Compound & Symmetry & Case & Functional & ΔH$_{sol}$(Y on Fe site) [eV] & Solution energy of Y on the Fe site at saturation [eV] & Volume change per Y atom substituting for Fe [Å3] \\
\hline
Mn$_3$FeSi$_4$ & R3, No. 146 & yttrium dissolved at low concentration & r2SCAN & 2.49 & 4.32 & 17.2 \\